one Ta-for-Si substitution 6.1 Å deep in CoSi2(111) with Si termination
functional: rev-vdW-DF2
vertical offset of Ta above the highest atoms of the clean substrate: -6.06 Å
off-site displacement of Ta: 0.03 Å
shortest d(Ta–Co): 2.37 Å
shortest d(Ta–Si): 2.72 Å
net charge on tantalum (Bader partitioning): 1.17 e
maximum atomic displacement d_max in the host: 0.18 Å

one Ta atom filling a single Ir vacancy 0.6 Å beneath the Si-terminated (011) facet of IrSi, indexed with b < a < c
functional: rev-vdW-DF2
vertical offset of Ta above the highest atoms of the clean substrate: -0.25 Å
off-site displacement of Ta: 0.35 Å
shortest d(Ta–Si): 2.52 Å
shortest d(Ta–Ir): 2.58 Å
net charge on tantalum (Bader partitioning): 1.09 e
maximum atomic displacement d_max in the host: 0.29 Å

Ta_Mo in MoSi2(10-11) (hexagonal, Si termination, site depth 2.4 Å)
functional: rev-vdW-DF2
vertical offset of Ta above the highest atoms of the clean substrate: -2.31 Å
off-site displacement of Ta: 0.06 Å
shortest d(Ta–Si): 2.54 Å
net charge on tantalum (Bader partitioning): 0.81 e
maximum atomic displacement d_max in the host: 0.10 Å

Ta in place of one Rh atom in the top plane of the Rh(111) surface
functional: rev-vdW-DF2
vertical offset of Ta above the highest atoms of the clean substrate: 0.01 Å
off-site displacement of Ta: 0.01 Å
shortest d(Ta–Rh): 2.64 Å
net charge on tantalum (Bader partitioning): 1.34 e
maximum atomic displacement d_max in the host: 0.03 Å

Ta in place of one Ru atom in the top plane of the Ru(0001) surface
functional: rev-vdW-DF2
vertical offset of Ta above the highest atoms of the clean substrate: 0.11 Å
off-site displacement of Ta: 0.11 Å
shortest d(Ta–Ru): 2.66 Å
net charge on tantalum (Bader partitioning): 1.08 e
maximum atomic displacement d_max in the host: 0.04 Å

tantalum substituted for one ruthenium atom 2.2 Å beneath the CsCl-type RuSi(110) surface terminated by both ruthenium and silicon
functional: rev-vdW-DF2
vertical offset of Ta above the highest atoms of the clean substrate: -1.83 Å
off-site displacement of Ta: 0.38 Å
shortest d(Ta–Ru): 2.51 Å
shortest d(Ta–Si): 2.67 Å
net charge on tantalum (Bader partitioning): 1.10 e
maximum atomic displacement d_max in the host: 0.46 Å